{"compound": "intermetallic Co2PdAl3", "space_group": "No. 123", "method": "r2SCAN", "mean atomic volume [Å3/atom]": 12}
{"compound": "barium lead tin selenide (BaPb2Sn3Se6)", "space_group": "No. 12", "method": "r²SCAN+rVV10", "mean atomic volume [Å3/atom]": 29}
{"compound": "Y6AsP3Se2", "space_group": "No. 12", "method": "r2SCAN", "mean atomic volume [Å3/atom]": 24}
{"compound": "intermetallic Sc6AuZn5", "space_group": "No. 65", "method": "r2SCAN", "mean atomic volume [Å3/atom]": 19}